Simulation summary

Task: estimate the VASP (PBEsol, Makov-Payne) result for HfO2 at Δμ(O) = −3 eV with an atom missing from a fourfold-coordinated site adjacent to aluminum.
Answer: depth of the first electron 1.10 eV, relaxation energy of the first electron 1.21 eV and correlation energy U 0.179 eV